Computed values

compound & case & functional & remark & result \\
\hline
Langmuir–Hinshelwood step N$_2$H$_4$* + O* → NH$_2$NH* + OH* on the (110) surface of Mo precovered with 10.7 O per nm² & A = 1.12 nm² & optB88-vdW//rev-vdW-DF2 & not checked against measurements; the layer has a lower arrangement that the search missed & reaction energy (each species adsorbed separately) -0.25 eV \\
dissociation of RuO(acac)* into Ru(acac)* and O* on Ru(10-11) & acac: acetylacetonate & rev-vdW-DF2 & this method puts whole depositions too far uphill; close to its periodic image, so may depend on the cell's size & reaction energy (each species adsorbed separately) -0.20 eV \\
methylated amorphous SiO$_2$ with 2.8 × 10¹⁴ Si-CH$_3$/cm² and 1.4 × 10¹⁴ OH/cm² (SiOCH model) & reaction O-H* + Ru(chd)(CO)3 → O-Ru(CO)3(chd·H)* (Ru(chd)(CO)3 = tricarbonyl(1,3-cyclohexadiene)ruthenium) at a full inhibitor layer of butylphosphonic acid (bound by BuPO3H2 + OH* → PC4H10O3* + H2O; 0.7 per nm²), supercell area of 1.45 nm² & optB88-vdW//r2SCAN+rVV10 & not checked against measurements; one patch of a glass that a learned potential made; the slab may have a lower form & reaction energy (from the separated reactants to the adsorbed products) 1.48 eV \\
CH$_2$CHCHCH$_2$O* dissociation to CH$_2$CHCHCH$_2$* + O* at the (111) surface of rhodium & - & optB88-vdW//rev-vdW-DF2 & not checked against measurements & reaction energy (each species adsorbed separately) -0.59 eV \\